First-principles data

Task: estimate the r2SCAN meta-GGA result for Zr-for-Cu substitution at the (112)[1-10] symmetric tilt grain boundary in the θ phase CuAl2 (substituting on the most open Cu site, one solute atom per 0.83 nm²) (remark: not checked against measurements).
Answer: solute binding energy relative to a substitutional site in bulk CuAl2, negative if bound -1.63 eV